{"compound": "low-density amorphous InGaZnO4 (4.75 g/cm³)", "system": "O atom (neighbours Ga at 1.82 Å (which has 3 O), Ga at 1.89 Å (4 O), In at 2.22 Å (5 O); 2.98 Å from the defect) at an O vacancy (charge +2; the missing O was bonded to 1 Ga and 2 Zn; nearest metals Ga at 2.5 Å, Zn at 2.8 Å, Zn at 2.9 Å, In at 3.0 Å and Ga at 3.7 Å), broadening of 1 eV, energy axis shifted so the ZnO peak matches experiment", "method": "LAK with a full core hole on r²SCAN geometries", "remark": "not checked against measurements; a learned potential made the glass", "O K-edge absorption cross section at the 1st of 4 peaks [Mb]": 1.06, "O K-edge absorption cross section at the 2nd of 4 peaks [Mb]": 0.78, "O K-edge XAS peak height (absolute cross section, 3rd of 4 peaks) [Mb]": 0.73, "O K-edge NEXAFS peak height (absolute cross section, 4th of 4 peaks) [Mb]": 0.45}